| Crystal | System | Method | Remark | Result |
|---|---|---|---|---|
| C interstitial near the Al2O3/4H-SiC(0001) interface | 1.0 Å into the amorphous Al2O3 from interface 1, the Si face, (0001), of 4H-SiC against Al2O3, bonded to 1 O + 1 Si at charge +2, bonded to 1 Al + 1 H + 1 O + 1 Si at charge -2, Fermi level at the VBM of 4H-SiC, against graphite | HSE06 hybrid DFT | one site in one model; includes a wider rearrangement of the stack; the defect moves or rebonds away from this site; not checked against measurements | formation energy (charge -1) 6.28 eV |
| an extra Au atom in amorphous InGaZnO4 | charge +1, mean over cells | DD-PBE0 on r²SCAN geometries | not checked against measurements; a learned potential made the glass | barrier to migrate 10 Å from its lowest site 2.47 eV |
| Re adatom on single-layer 1T-PtSe2 | non-reacted adsorption configuration | r²SCAN+rVV10 | this method missed its lab check; rests on an intact structure that is metastable against reacting with the surface | binding energy against the free atom (positive if bound) 2.19 eV |
| hydroxylated alpha-Al2O3 (0001) carrying 15.3 × 10¹⁴ bridging OH/cm² | band of the symmetric Hf-O stretch of O bonded to two Al and Hf (mixed with the skeletal bend at Al bonded to six O; symmetric Al-O stretch of O bonded to two Al and Hf; one mode per cell) at the reacting site after the step O-H* + (O)2HfCl2* → (O)3HfCl* + HCl (earlier: HfCl4 binds at O-H and loses Cl as HCl, then the grafted group loses Cl as HCl to another O-H), cell area 1.4 nm² | DFT (PBEsol) | such values missed their lab check in r2SCAN+rVV10; the product may have lower forms | harmonic wavenumber 868 cm-1 |